Computed values

Ca/Sn co-substituted wurtzite AlN with cation-site fractions of 4.17% Ca and 4.17% Sn, σ = 0, monodomain, single SQS configuration, Al44Ca2Sn2N48
functional: DFT (PBEsol)
remark: not checked against measurements
elastic constant C11: 346 GPa
elastic constant C12: 131 GPa
elastic constant C13: 108 GPa
elastic constant C33: 321 GPa
elastic constant C44: 101 GPa

polar o-HfO2 with 6.25% of the cations replaced by Sc and 1.56% of the O sites left vacant as compensation, Hf30Sc2O63 SQS (one configuration), (001) film, in-plane strain -3% biaxial, single domain, long axis labelled 1, polarization axis labelled 3 with its sense taken from the fluorite parent
functional: r2SCAN meta-GGA
remark: not checked against measurements
elastic constant C11: 478 GPa
elastic constant C22: 417 GPa
elastic constant C33: 452 GPa
elastic constant C23: 166 GPa
elastic constant C13: 150 GPa
elastic constant C12: 220 GPa

polar orthorhombic (Pca21) Hf0.5Zr0.5O2 with Lu on 6.25% of the cation sites and compensating vacancies on 1.56% of the O sites, (111) film at +2% biaxial strain, one quasi-random Hf15Zr15Lu2O63 cell, single domain, axis 1 the long one and 3 along the polarization as counted from fluorite
functional: DFT-LDA
remark: not checked against measurements
elastic constant C11: 345 GPa
elastic constant C22: 381 GPa
elastic constant C33: 378 GPa
elastic constant C23: 124 GPa
elastic constant C13: 107 GPa
elastic constant C12: 134 GPa

wz-AlN with a cation-site In concentration of 16.7%, (0001)-oriented film at -2% biaxial strain, single Al40In8N48 special quasirandom structure, monodomain
functional: DFT-LDA
remark: not checked against measurements
elastic constant C11: 388 GPa
elastic constant C12: 165 GPa
elastic constant C13: 115 GPa
elastic constant C33: 407 GPa
elastic constant C44: 92 GPa

Pca2_1 ZrO2:(Gd,Si) with 6.25% Gd and 3.12% Si on the cation sublattice and 1.56% charge-compensating V_O on the O sublattice, 0 GPa, Zr29Gd2SiO63 quasirandom supercell, single configuration, single domain, 1-axis on the long axis, 3-axis on the polarization vector as defined from cubic fluorite
functional: r2SCAN meta-GGA
remark: not checked against measurements
elastic constant C11: 309 GPa
elastic constant C22: 363 GPa
elastic constant C33: 366 GPa
elastic constant C23: 123 GPa
elastic constant C13: 106 GPa
elastic constant C12: 124 GPa

wz-GaN with a cation-site Lu concentration of 33.3%, (0001)-oriented film at +3% biaxial strain, single Ga32Lu16N48 special quasirandom structure, monodomain
functional: DFT-LDA
remark: not checked against measurements
elastic constant C11: 240 GPa
elastic constant C12: 117 GPa
elastic constant C13: 114 GPa
elastic constant C33: 188 GPa
elastic constant C44: 83 GPa

polar orthorhombic (Pca21) ZrO2 with Ba on 3.12% of the cation sites and compensating vacancies on 1.56% of the O sites, (111) film at +1% biaxial strain, one quasi-random Zr31BaO63 cell, single domain, axis 1 the long one and 3 along the polarization as counted from fluorite
functional: r²SCAN+rVV10
remark: not checked against measurements
elastic constant C11: 326 GPa
elastic constant C22: 344 GPa
elastic constant C33: 349 GPa
elastic constant C23: 111 GPa
elastic constant C13: 93 GPa
elastic constant C12: 118 GPa

Sc-doped wurtzite GaN with Sc on 16.7% of cation sites, confined to alternate (0001) planes, fully relaxed Ga40Sc8N48 supercell, single-domain
functional: r2SCAN meta-GGA
remark: not checked against measurements
elastic constant C11: 318 GPa
elastic constant C12: 132 GPa
elastic constant C13: 110 GPa
elastic constant C33: 320 GPa
elastic constant C44: 82 GPa

Li/Hf co-substituted wurtzite GaN with cation-site fractions of 2.08% Li and 4.17% Hf, σ = 0, monodomain, single SQS configuration, Ga45Hf2LiN48
functional: HSE06 hybrid DFT
remark: not checked against measurements
elastic constant C11: 345 GPa
elastic constant C12: 131 GPa
elastic constant C13: 101 GPa
elastic constant C33: 362 GPa
elastic constant C44: 94 GPa

Hf0.5Zr0.5O2:(La,Ta) in the polar Pca2₁ phase, on 3.12% and 3.12% of cation sites respectively, 0 GPa, Hf15Zr15LaTaO64 quasirandom supercell, single configuration, single domain, 1-axis on the long axis, 3-axis on the polarization vector as defined from cubic fluorite
functional: r²SCAN+rVV10
remark: not checked against measurements
elastic constant C11: 369 GPa
elastic constant C22: 395 GPa
elastic constant C33: 375 GPa
elastic constant C23: 130 GPa
elastic constant C13: 109 GPa
elastic constant C12: 146 GPa

polar o-ZrO2 with 12.5% of the cations replaced by Y and 3.12% of the O sites left vacant as compensation, Zr28Y4O62 SQS (one configuration), (111) film, in-plane strain +2% biaxial, single domain, long axis labelled 1, polarization axis labelled 3 with its sense taken from the fluorite parent
functional: r2SCAN meta-GGA
remark: not checked against measurements; the polar phase is strongly distorted; a more distorted form of the stress-free polar phase is lower
elastic constant C11: 247 GPa
elastic constant C22: 333 GPa
elastic constant C33: 350 GPa
elastic constant C23: 107 GPa
elastic constant C13: 67 GPa
elastic constant C12: 87 GPa

Ti-doped polar orthorhombic Hf0.5Zr0.5O2 (Pca2₁) with Ti on 6.25% of cation sites, Hf15Zr15Ti2O64 SQS (one configuration), (001) film, in-plane strain -2% biaxial, single domain, long axis labelled 1, polarization axis labelled 3 with its sense taken from the fluorite parent
functional: DFT (PBEsol)
remark: not checked against measurements
elastic constant C11: 439 GPa
elastic constant C22: 391 GPa
elastic constant C33: 403 GPa
elastic constant C23: 147 GPa
elastic constant C13: 136 GPa
elastic constant C12: 192 GPa